Computed values

hexagonal Mg3BN3 (+1.5% uniaxial strain along [1-100]) was studied in PBEsol (remark: doubtful), where its mean electronic dielectric constant ε_∞ equals 4.240 and its orientationally averaged refractive index in the long-wavelength limit equals 2.059. Within HSE06, SrCaPBr [R3m] is found to have an average electron effective mass of 0.45 m_e. Within PBEsol, tetragonal Cd2SnGeP4 [I-4] (+3.6% biaxial strain in the (100) plane) is found to have a strain energy per atom of 16.43 meV per atom and a mean in-plane normal stress in the tension-positive convention of 3.003 GPa. tetragonal BaAg2PtAu [I4mm] (on the lattice of BaMg2PtAu) was studied in r²SCAN, where its c-axis resistivity scaling figure of merit (ρ_0λ) equals 14.13 10⁻¹⁶ Ω m². tetragonal TaVPt2Al2 [P-4m2] was studied in HISS, where its mixing energy relative to TaPtAl and VPtAl in the F-43m structure equals 21.30 meV per atom. Within r²SCAN+rVV10, tetragonal Ta2V2WCr [P4mm] is found to have a DOS within ~0.2 eV of E_F of 1.103 states/eV per atom. Within r²SCAN, tetragonal Cu4PtAl5 [P4/mmm] (on the lattice of Ir4PtAl5) is found to have a mean NN distance of 2.598 Å and a ⟨d⟩ from the Cu site to its 14 NNs of 2.770 Å. orthorhombic Hf2CoP [Amm2] was studied in vdW-DF-cx, where its DOS within ~0.2 eV of E_F equals 0.969 states/eV per atom and its mean Fermi velocity ⟨v_F⟩ equals 2.426 10⁵ m/s. Ba2SnO4 [Fddd] was studied in r²SCAN, where its heat of formation equals -2.48 eV/atom. Within r²SCAN, triclinic Sn4S7O [P1] (remark: without LO-TO splitting) is found to have a top zone-centre optical mode of 731 cm-1. Within HSE06, monoclinic Pb2Mn2S3Te [Pm] is found to have a heat of formation of -0.73 eV/atom. Within r²SCAN+rVV10, Sn2GeS5Se [P3m1] is found to have a lowest optical phonon frequency at Γ (imaginary shown as negative) of 20.90 cm-1. tetragonal W3Ge [P4/mmm] was studied in PET-OMAD-S (machine-learned potential), where its atomic volume equals 15.3 Å^3/atom. BeGaAlTe4 [I-4] (+0.8% biaxial strain in the (001) plane) was studied in HSE06, where its lowest optical phonon frequency at Γ (imaginary shown as negative) equals 72.87 cm-1. Cu4TiTeS3 [Cm] was studied in r²SCAN, where its heat of formation equals -0.63 eV/atom. Within PBEsol, orthorhombic Li2SnGeTe4 [Fmm2] (remark: doubtful: it relaxed to a cell whose proportions differ from the given one's by over 8%) is found to have a heat of formation of -0.40 eV/atom.